In experiments on BiFeO3 (perovskite), the saturation moment per atom is 0.01 μB (in a saturating field, 5 K, weak ferromagnetism of canted antiferromagnet, epitaxial film, SQUID magnetometry). According to rSCAN, BiFeO3 (P4mm) has a magnetic moment of 0.00 μB per atom.